We ran DFT (PBEsol) on Hg<sub>2</sub>SnSiAs<sub>4</sub> (I-4) and found that its volume per atom is 26 Å^3/atom. When Y3PdZn2 (P-3m1) is calculated with DFT-LDA, the near-Fermi-level density of states (DOS, window half-width ≈ 0.2 eV) is 0.566 states/eV per atom. When ZnTaN<sub>2</sub> (P4/mmm) is calculated with LDA (VWN), the near-Fermi-level density of states (DOS, window half-width ≈ 0.2 eV) is 0.207 states/eV per atom and the mean Fermi speed is 8.122 10⁵ m/s. When Au<sub>2</sub>Al (I4/mcm) (lattice parameters set to Au<sub>2</sub>In values) is calculated with HSEsol (remark: doubtful), the near-Fermi-level density of states (DOS, window half-width ≈ 0.2 eV) is 0.270 states/eV per atom. We ran HSE06 hybrid DFT on BaSrBi<sub>2</sub>O<sub>2</sub>S<sub>3</sub> (Cm) and found that its mean first-shell distance at the S site is 3.072 angstrom. When Mg<sub>2</sub>Hg<sub>2</sub>SSe<sub>3</sub> (P3m1) (lattice parameters set to Cd<sub>2</sub>Hg<sub>2</sub>SSe<sub>3</sub> values) is calculated with HSE06 hybrid DFT, the computed E<sub>g</sub> (direct) is 0.915 eV. We ran DFT (PBEsol) on CaZn<sub>3</sub>O<sub>4</sub> (P-4m2) and found that its hole effective mass (harmonic mean over directions) is 1.769 m_0, its G<sub>Hill</sub> is 24.00 GPa, its VRH Young's modulus is 67.67 GPa, its elastic stiffness coefficient c<sub>11</sub> is 195.6 GPa and its elastic stiffness coefficient c<sub>12</sub> is 77.40 GPa. When SrAg<sub>2</sub>SiS<sub>3</sub>Se (P1) (lattice parameters set to BaAg<sub>2</sub>SiS<sub>3</sub>Se values) is calculated with HSE06 hybrid DFT (remark: doubtful), the computed E<sub>g</sub> (direct) is 2.604 eV. When GaSiCN (P3m1) (lattice parameters set to AlSiCN values) is calculated with sX-LDA, the computed band gap E<sub>g</sub> is 4.0 eV. When C<sub>2</sub>ClNO (P-1) (pressure: 3 GPa) is calculated with HSE06+D3(BJ), the volume per atom is 14 Å^3/atom. We ran MACE-MPA-0 (machine-learned potential) on Ni3C (R-3c) (+1% uniaxial strain along [11-20]) and found that its elastic strain energy is 0.581 meV atom⁻¹ and its σ<sub>uniaxial</sub> (tensile > 0) is 1.905 GPa. We ran rev-vdW-DF2 on NaLaLi<sub>2</sub>Cl<sub>6</sub> (R3) and found that its E<sub>f</sub> is -2.2 eV atom⁻¹. We ran DFT (PBEsol) on TiAl3-type VPt<sub>3</sub> ((100) plane strained biaxially by +2%) (remark: without LO-TO splitting) and found that its highest-frequency Γ mode without LO–TO splitting is 180 cm-1. When GaB<sub>2</sub>N<sub>2</sub>P (I-4m2) is calculated with DFT (PBEsol) (remark: doubtful), the electron effective mass m* is 0.40 m_0. We ran r2SCAN meta-GGA on Sr<sub>3</sub>ZnGe<sub>3</sub>Si<sub>2</sub> (P-62m) and found that its near-Fermi-level density of states (DOS, window half-width ≈ 0.2 eV) is 0.313 states/eV per atom. We ran r2SCAN meta-GGA on Zr<sub>5</sub>Si (R32) and found that its minimum optical phonon frequency ω<sub>min</sub> at the Γ point (imaginary modes negative) is 71.10 cm-1.